DFT results

non-crystalline In-Zn oxide of metal composition In:Zn = 1:1, O atom (bonded to 1 In and 2 Zn; 3.08 Å from the defect) at an O vacancy holding one H (charge +1; as H on metal; the missing O was bonded to 1 In and 3 Zn; nearest metals In at 1.8 Å, Zn at 2.1 Å, Zn at 2.3 Å, Zn at 3.1 Å and Zn at 3.3 Å) / HSE06 on r2SCAN geometries (remark: such values missed their lab check; a learned potential made the glass; includes a lasting rearrangement of the glass) / quadrupole coupling C_Q of ¹⁷O 2.90 MHz
Cl-terminated Si₀.₅Ge₀.₅(100)-(2×1) (one Cl per dimer atom), one impact of a neutral 25 eV Xe atom, incident along the normal, on a line that passes 0.53 Å from Cl 2.0 Å above the top and 1.22 Å from Ge at the top, slab at 0 K, depths below the host's highest atom, negative above it / r2SCAN molecular dynamics (remark: one trajectory, not a mean) / distance from the projectile to its nearest atom (at 1.3 fs) 4.06 Å / distance from the projectile to its nearest atom (at 11.6 fs) 3.44 Å / distance from the projectile to its nearest atom (at 22.3 fs) 2.81 Å / distance from the projectile to its nearest atom (at 33.4 fs) 2.25 Å / distance from the projectile to its nearest atom (at 46.2 fs) 2.04 Å / distance from the projectile to its nearest atom (at 67.8 fs) 2.22 Å
acetic acid adsorbed on AlN(0001), with OH on three in four of the top Al atoms and H2O on the rest, coverage 1.00 per nm², intact / r2SCAN+rVV10 (remark: not checked against measurements; the slab has an unscreened polarization field; the surface is metastable, as it has a lower form; at best metastable, as a reacted form is lower in r2SCAN+rVV10) / adsorption energy (negative if bound) -0.93 eV
planar-constrained hexagonal h-GaN with 8.33% of the cations replaced by Ca and 8.33% by Si, clamped to the wurtzite phase's (0001) plane at +2% biaxial strain, one quasi-random Ga40Ca4Si4N48 cell / DFT-r2SCAN (remark: not checked against measurements) / lattice constant a 3.273 Å / lattice constant c 4.852 Å
Ir(111) surface with a 1/4 ML (2×2) oxygen overlayer in fcc hollow sites, surface Ir atom (bonded to 9 Ir, and to C of the adsorbate; 1.2 Å below the adsorbate-free surface's top heavy atom) beside intact adsorbed CH3, coverage 0.98 per nm² / r2SCAN on r2SCAN+rVV10 geometries / Bader charge of Ir (ground state) 0.08 e / Bader charge of Ir (with the core hole, counting its charge) -0.11 e
In_4/WC(0001)-W (clean surface, W-terminated), unreacted with the surface / DFT-PBEsol (remark: the same calculation in r2SCAN+rVV10 missed its lab check; a larger cell may hold a lower, longer shape) / energy of the heaped or upright form less the flat-lying form 1.16 eV
rutile SnO₂, clean (110) surface, ordered monolayer of the thiol C12H23F3S (R-SH → RS* + H*, R = 12,12,12-trifluorododecyl, H* on a surface anion), 3.11 molecules per nm², 2 per cell / optB88-vdW on rev-vdW-DF2 geometries (remark: not checked against measurements; sensitive to the slab's thickness) / reaction energy per molecule (from the uncoated surface and the gas, negative if favourable) -3.23 eV
hydroxylated monoclinic HfO2(-111), with 2.3 terminal OH and 2.3 bridging OH per nm², Cl atom (in Cl5W; bonded to W; Cl-W 2.32 Å; one of 2 alike) of reacted WCl6 (split into Cl5W (on Hf and O) and Cl (on Hf)), coverage 0.76 per nm² / r2SCAN on r2SCAN+rVV10 geometries (remark: other products may be lower; less sure, as electrons probably drifted into a level that the hole pulls down) / Bader charge of Cl (with the core hole, counting its charge) 0.10 e / adsorbate's gain of Bader electrons with the core hole (which overstates the charge transfer) 0.28
monoclinic Ga₂O₃, vanadium on the Ga site, on the Ga site with 4 O neighbours at a mean 1.84 Å, net spin 0 μB at charge +2 and 1 μB at charge +1, in a metastable form at charge +1 / DFT-HSE06 / transition level above valence band (+2/+1) 1.93 eV / transition level below conduction band (+2/+1) 2.28 eV
monoclinic ZrO2 [P21/c], Cl on O's site, charge -1, at a 3-fold site of O, C1 symmetry, atom: the defect's Cl, with 3 Zr and 8 O as neighbours / DFT-r2SCAN / single-atom (Einstein) wavenumber (stiffest axis, with all other atoms held) 429 cm-1 / single-atom (Einstein) wavenumber (middle axis, with all other atoms held) 271 cm-1 / single-atom (Einstein) wavenumber (softest axis, with all other atoms held) 186 cm-1
HCO* → CO* + H* step on ZrSi₂(021) with Si termination and axes c < a < b / rev-vdW-DF2 (remark: this method missed its lab check) / activation barrier from the adsorbed reactant 0.94 eV
GaAs(110) surface carrying 11.8 adsorbed fluorine atoms per nm², with no adsorbates beforehand, 1.35 nm² cell / RPBE//r2SCAN+rVV10 (remark: a rebuilt layer, which a real surface needn't reach; r2SCAN+rVV10 missed its lab check on level shifts) / shift of the vacuum level from the unmodified surface (against the potential deep in the slab) 1.70 eV
aqueous-phase rupture of the Zr–N linkage in ZrF₃-NHZr(OH)₃, a molecular model of surface-oxidised zirconium nitride, by H₂O₂ whose O–O bond stays unbroken, 3 further explicit waters, etchant at 1 mol/L, a path on which the metal first binds the new group / ωB97M-V/C-PCM//B3LYP-D4 (remark: this method missed its lab check; the metal has fewer neighbors than in many solids, so may react far more easily than its film; the metal may hold too few waters; ωB97M-V's barriers on metals are below measured ones; forms with a further bridge, which can be much lower, were left out) / Gibbs energy barrier at 25 °C (largest rise from the reactants or any minimum reached first) 75.5 kJ/mol / log10 of the Eyring rate per bond in s⁻¹ (25 °C, 1 mol/L of etchant) -0.4
the reaction SiH3Cl* → SiH2Cl* + H* on Ni/Si-terminated NiSi(111) precovered with 2.6 PF3 per nm², 1.16 nm² cell / r2SCAN+rVV10//rev-vdW-DF2 (remark: not checked against measurements; an adsorbed state may be short-lived) / reaction energy (each species adsorbed separately) -1.63 eV
La₂Si₂O₇ in the amorphous state, reaction La-O + H2 → La-H + H-O of one molecule with one La-O bond, mean over 3 typical bonds / r2SCAN on r2SCAN+rVV10 geometries (remark: the same calculation in r2SCAN+rVV10 missed its lab check on reaction energies; a learned potential made the glass; the search is unsure in glasses with a metal; many such bonds gave no path; at some sites the attacked bond doesn't fully break) / reaction energy (from the free gas and the empty glass, negative if favourable) 1.74 eV
diamond (C), B_{C}–Cᵢ pair, in its lowest form at each charge / DFT-r2SCAN (remark: the spin is unsure) / lowest principal value of the elastic dipole (positive if it expands the crystal) (charge -1, Fermi level at the valence band top) 20.4 eV / middle principal value of the elastic dipole (positive if it expands the crystal) (charge -1, Fermi level at the valence band top) 21.1 eV / highest principal value of the elastic dipole (positive if it expands the crystal) (charge -1, Fermi level at the valence band top) 65.6 eV